Computed values

formula & case & theory & remark & Ru solute magnetic moment [μ_B] \\
\hline
Ru solute at the fcc Cu Σ5 (001) twist boundary & sitting substitutionally on Cu positions, solute excess counted as 1.56 solute atoms per nm² & LDA & the functionals differ on the solute's moment & 0.00 \\